Simulation summary

* beta-Si₃N₄(0001) (P6₃/m, #176), 4.4 Å thick layer: LDA electron affinity 4.85 eV [lab value: Si3N4 (amorphous): electron affinity = 2 eV]
* ordered PbS₀.₅Se₀.₂₅Te₀.₂₅(100) (C2/m, #12), 7.0 Å thick layer: r²SCAN electron affinity 4.69 eV
* Hg₂AsI(11-20) (R3m, #160), 6.7 Å thick layer: LDA electron affinity 4.22 eV
* SnSSe (Cm), sheet, 2 layers: HSE06 (remark: doubtful) electron affinity 5.02 eV
* sphalerite-type CdSe(110), 10.8 Å thick layer: HSE06@PBE electron affinity 4.19 eV [lab value: CdSe (P63mc): electron affinity = 4.95 eV (approximate value)]
* ordered BiSbSe₁.₅Te₁.₅ (Cm, #8), two-dimensional crystal, number of layers: 2: PBE+D3(BJ) (remark: doubtful) electron affinity 4.90 eV
* Tl₂VCS(11-20) (P-6m2, #187), 3.5 Å thick layer: PBEsol electron affinity 3.27 eV
* W4S3O5 (Cm), sheet, 2 layers: optB88-vdW (remark: doubtful) electron affinity 4.00 eV
* InSb-I(110), 7.0 Å thick layer: r²SCAN electron affinity 4.30 eV [lab value: electron affinity = 4.59 eV (single crystal, (110) face, photoelectric threshold minus gap)]
* ordered Na₀.₅Li₀.₅Cl(11-20) (R-3m, #166), 11.3 Å thick layer: PBE electron affinity 1.68 eV
* epsilon-GaTe (P-6m2), sheet, 1 layer: PBEsol+D3 electron affinity 3.70 eV
* Y₂Se₃, two-dimensional crystal: vdW-DF-C09 electron affinity 4.57 eV
* romarchite (SnO), two-dimensional crystal, number of layers: 3: LDA electron affinity 3.94 eV [lab value: SnO (P4/nmm): electron affinity = 3.8 eV (printed film about 4 nm thick, UPS)]
* BiScSTe2 (R3m), sheet, 1 layer: PBEsol (remark: doubtful) electron affinity 4.89 eV
* antifluorite Li₂S(110) (Fm-3m, #225), 4.0 Å thick layer: PBEsol electron affinity 1.79 eV
* GaSe (P-6m2), sheet, 1 layer: HSE06@PBE electron affinity 3.46 eV [lab value: GaSe (phase not stated): electron affinity = 3.35 eV]